Calculated properties

NbO$_9$Rb$_3$Ta$_2$ (P$\bar{3}$m1), at the lattice parameters of K$_3$Ta$_2$NbO$_9$
functional: HSE06@PBE
calculated bandgap: 3.7 eV

Li4Cd2PbSn (R-3m)
functional: PBEsol
calculated bandgap: 0.0 eV

CdS$_3$SeZn$_3$ (P3m1)
functional: HSEsol
calculated bandgap: 2.5 eV

PtS$_2$Se$_2$Sn (Pm), (001)-plane biaxial strain: +1.5%
functional: PBEsol
calculated bandgap: 0.0 eV